Relaxed structures from a DFT study of a Ge dangling bond (backed by two Si and one Ge) near the interface of SiO2 on relaxed Si0.5Ge0.5(001)

They can include metastable forms and reference structures, such as a clean host or a free molecule. Learned potentials proposed many of the starting structures, and made any amorphous part.

A reaction's end (Ge47H5O72Si89, charge +1), relaxed in HSE06:
213
Lattice="11.1006 0 0 0 11.1006 0 0.0499 0.6202 30.3851" pbc="T T T"
O 10.367 5.53 0.109
O 10.935 0.384 0.339
O 5.397 9.205 0.415
O 3.496 10.928 0.423
Ge 1.633 7.324 0.47
Si 4.645 4.86 0.692
Si 6.61 6.301 0.75
Ge 6.476 1.142 0.832
Si 0.957 1.488 0.787
Si 9.925 10.285 0.796
Si 9.491 4.43 0.915
Si 5.855 8.303 1.718
Si 2.687 0.308 1.807
Si 2.818 5.779 1.888
Ge 0.091 8.579 1.933
Ge 5.603 3.083 1.983
Si 8.267 0.169 2.109
Ge 10.987 3.053 2.106
Si 8.193 5.659 2.333
Ge 4.23 7.199 3.232
Ge 4.147 1.527 3.278
Si 1.47 4.387 3.311
Si 6.978 9.72 3.321
Si 1.529 9.898 3.304
Ge 9.74 7.177 3.357
Ge 9.629 1.6 3.489
Si 6.963 4.215 3.615
Ge 0.056 0.128 4.71
Si 2.818 3.003 4.696
Ge 0.048 5.718 4.726
Si 2.863 8.544 4.704
Ge 5.558 11.161 4.671
Ge 5.508 5.716 4.764
Si 8.392 8.523 4.781
Si 8.342 2.925 4.955
Ge 1.462 1.568 6.092
Si 4.126 4.341 6.146
Ge 1.471 7.134 6.099
Ge 7.004 7.097 6.129
Si 4.163 9.88 6.133
Si 9.741 9.893 6.142
Ge 6.943 1.463 6.174
Si 9.751 4.362 6.171
Ge 0.064 2.979 7.518
Ge 5.555 2.959 7.516
Si 2.773 5.699 7.516
Si 8.358 5.697 7.53
Ge 0.05 8.529 7.52
Ge 5.591 8.533 7.509
Si 2.805 11.248 7.502
Si 8.362 11.209 7.537
Ge 9.73 1.548 8.89
Ge 4.146 1.554 8.917
Si 1.444 4.339 8.918
Si 7 4.317 8.896
Ge 4.163 7.105 8.881
Ge 9.712 7.113 8.91
Si 1.459 9.892 8.91
Si 6.997 9.876 8.916
Si 2.804 2.985 10.292
Si 8.376 2.962 10.269
Ge 5.573 5.686 10.269
Ge 11.111 5.673 10.294
Si 2.815 8.513 10.283
Si 8.334 8.519 10.286
Ge 0.047 11.248 10.305
Ge 5.595 11.253 10.297
Si 9.696 9.875 11.643
Ge 1.461 1.593 11.705
Ge 7.022 1.582 11.691
Si 4.162 4.339 11.668
Si 9.706 4.305 11.684
Ge 1.45 7.076 11.666
Ge 6.972 7.106 11.676
Si 4.182 9.876 11.66
Si 8.325 5.667 13.028
Ge 11.081 8.479 12.99
Si 2.859 11.258 13.03
Ge 0.039 3.005 13.116
Ge 5.615 3.048 13.056
Si 2.785 5.644 13.078
Ge 5.545 8.507 13.085
Si 8.383 11.24 13.054
Si 1.404 9.881 14.266
Ge 4.269 1.578 14.419
Ge 9.716 7.001 14.409
Si 7.038 9.847 14.408
Ge 9.711 1.576 14.472
Si 6.952 4.447 14.508
Ge 4.08 7.088 14.47
Si 1.463 4.323 14.562
Si 2.625 8.52 15.726
Si 8.331 3.035 15.802
Si 8.391 8.462 15.759
Ge 0.092 11.215 15.759
Ge 5.724 11.243 15.805
Si 2.834 2.866 15.881
Ge 0.058 5.741 15.96
Ge 5.527 5.833 15.955
Si 10.195 9.41 16.939
Ge 3.756 10.256 16.852
Si 2.02 0.849 16.957
Si 0.832 7.758 17.09
Si 7.137 1.567 17.152
Si 4.227 4.255 17.234
Ge 9.835 4.15 17.323
Si 6.966 7.311 17.261
H 10.826 3.074 17.79
O 8.36 0.928 18.068
O 7.663 6.193 18.201
O 3.283 5.071 18.345
O 6.384 8.444 18.306
H 3.947 9.873 18.314
Si 5.488 2.629 18.403
O 9.791 9.848 18.477
O 1.827 0.751 18.613
O 1.04 7.655 18.737
O 4.322 1.543 18.795
Si 8.807 5.447 19.058
Si 8.904 10.997 19.186
Si 2.888 1.549 19.541
O 0.883 5.187 19.502
O 2.236 3.006 19.604
Si 2.367 4.584 19.592
O 9.835 6.583 19.609
O 6.14 3.11 19.805
Si 0.332 6.675 19.814
Si 6.546 9.088 19.784
O 7.583 10.318 19.83
O 9.837 0.658 20.287
O 8.095 4.753 20.344
O 5.099 9.612 20.315
Si 6.66 4.202 20.853
O 5.552 5.374 20.927
O 7.057 7.974 20.86
O 3.15 1.027 21.03
O 2.972 5.006 21.018
O 3.887 7.421 21.092
O 0.676 7.11 21.326
Si 4.308 8.91 21.55
Si 4.175 5.904 21.563
Si 10.404 11.392 21.764
O 3.011 9.735 22.012
O 9.931 9.871 21.993
O 0.902 11.421 22.026
Si 2.498 11.262 22.212
O 6.822 3.46 22.267
Si 6.821 7.974 22.463
O 5.405 8.729 22.751
O 9.719 1.251 22.856
Si 0.519 6.877 22.91
O 6.823 6.469 23.032
O 4.159 5.796 23.176
O 11.008 5.431 23.281
O 7.985 8.717 23.251
Si 9.529 9.094 23.334
O 10.566 7.905 23.537
O 3.038 0.648 23.658
O 1.928 7.064 23.665
Si 6.497 3.048 23.787
O 5.101 2.262 23.92
Si 9.213 1.956 24.208
O 9.729 3.456 24.175
O 7.606 1.989 24.285
Si 3.179 6.324 24.35
Si 10.065 4.97 24.506
Si 7.127 5.916 24.522
O 9.606 9.996 24.635
Si 3.99 1.413 24.717
O 6.513 4.42 24.668
O 8.725 5.849 24.681
O 2.731 5.056 25.229
O 3.93 7.382 25.309
O 3.078 2.469 25.52
O 9.764 1.256 25.562
O 6.511 6.965 25.602
O 4.655 11.515 25.829
O 10.841 5.062 25.913
Si 10.137 10.821 25.866
O 0.639 10.646 26.029
Si 3.127 3.892 26.255
Si 5.176 7.561 26.318
O 5.233 9.12 26.772
O 4.559 4.164 26.954
Si 4.477 10.518 27.095
O 9.446 10.248 27.219
O 2.894 10.288 27.341
Si 1.417 10.899 27.424
O 2.103 3.861 27.48
Si 10.571 5.004 27.489
O 1.355 1.371 27.721
O 4.972 6.676 27.662
O 9.063 5.488 27.849
O 10.777 3.494 28.077
Si 5.121 5.128 28.109
O 0.517 6.035 28.187
Si 1.158 2.855 28.281
O 6.652 4.643 28.315
O 5.019 11.148 28.527
Si 10.127 9.694 28.57
O 0.592 10.143 28.596
H 7.615 2.107 28.823
O 10.15 8.1 28.752
H 7.863 1.404 28.917
Si 7.937 5.338 28.988
Si 0.1 7.03 29.39
O 4.362 4.992 29.539
O 7.426 6.745 29.656
O 1.574 2.846 29.837
O 9.306 10.34 29.804
Si 4.992 11.225 30.149
O 8.524 4.373 30.18
H 2.722 8.925 30.314
